Calculated properties

crystal  space group  functional  mean distance from C to its 4 nearest neighbours [Å]
Si3CSn2  Cm  PBEsol  2.009